DFT results

## rutile GeO2, Gd atom occupying a Ge lattice site
DFT-HSE06 results
remark: the host's gap may be too narrow; not checked against measurements; 4f levels left out
transition level above valence band (+1/0): 0.12 eV
transition level below conduction band (+1/0): 3.66 eV
transition level above valence band (0/-1): 0.41 eV
transition level below conduction band (0/-1): 3.37 eV

## baddeleyite (ZrO2), Ag atom occupying a Zr lattice site, net spin 0 μB at charge +1 and 1 μB at charge 0
DD-r2SCAN results
remark: the same atoms are lower as another defect; the spin is unsure; one charge is never the lowest (negative U)
transition level above valence band (+1/0): 1.82 eV
transition level below conduction band (+1/0): 4.19 eV

## baddeleyite-type HfO2, O vacancy neighboring the O vacancy, on the O site with 4 Hf neighbours at a mean 2.20 Å and the O site with 4 Hf neighbours at a mean 2.20 Å, net spin 0 μB at charge -2 and 1 μB at charge -3
HISS results
remark: the spin is unsure; this method missed its lab check
transition level above valence band (-2/-3): 6.37 eV
transition level below conduction band (-2/-3): 0.20 eV

## diamond cubic Si (Fd-3m, no. 227), Pt substitutional neighboring an In substitutional, net spin 1 μB at charge 0 and 0 μB at charge -1
DFT-r2SCAN results
remark: this method missed its lab check
transition level above valence band (0/-1): 0.56 eV
transition level below conduction band (0/-1): 0.21 eV